{"formula": "hexagonal Co4Fe3Pd intermetallic", "sg": "P-6m2, No. 187", "xc": "PBEsol", "magnetization M [μ_B/atom]": 1.79}
{"formula": "monoclinic Ga5NPAs3", "sg": "Cm, No. 8", "case": "at a pressure of 4 GPa", "xc": "GAM", "theoretical minimum vertical band gap [eV]": 0.282}
{"formula": "orthorhombic MoCu intermetallic", "sg": "Pnma, No. 62", "xc": "vdW-DF3-opt1", "E_form [eV/atom]": 0.23}
{"formula": "tetragonal Ba3In2O5Se", "sg": "P4/mmm, No. 123", "xc": "PBEsol", "directionally averaged hole effective mass (harmonic mean) [mₑ]": 0.669, "G_VRH [GPa]": 35.16, "VRH Young's modulus [GPa]": 91.98, "elastic stiffness coefficient c11 [GPa]": 152.2, "elastic stiffness coefficient c12 [GPa]": 92.51}
{"formula": "monoclinic Sb3AsS3", "sg": "P21/m, No. 11", "xc": "PBEsol", "crystallographic density Dx [g cm⁻³]": 5.025, "average distance from each atom to its closest neighbor [angstrom]": 2.572, "lattice parameter a [angstrom]": 8.104, "unit-cell parameter b [angstrom]": 3.961, "length of lattice vector c [angstrom]": 11.19, "conventional unit cell angle β [degrees]": 99.25}
{"formula": "Cr3B2", "sg": "P4/mbm", "xc": "PBEsol", "volume per atom [A^3/atom]": 8.7}
{"formula": "cubic indium tin bismuth antimonide In4Sn4Bi3Sb", "sg": "P-43m, No. 215", "case": "at a pressure of 0.5 GPa", "xc": "r2SCAN", "lattice parameter a [angstrom]": 7.336, "crystallographic density Dx [g cm⁻³]": 7.077, "average distance from each atom to its closest neighbor [angstrom]": 3.154, "minimum first-shell coordination distance d_min of Bi [angstrom]": 3.201, "longest Bi–neighbour distance in the first coordination sphere [angstrom]": 3.201, "volume change [%]": -1.289}
{"formula": "tetragonal strontium indium aluminum selenide SrInAlSe4", "sg": "P4/nbm, No. 125", "case": "cell parameters taken from SrGaAlSe4", "xc": "HSE06", "theoretical minimum vertical band gap [eV]": 2.991}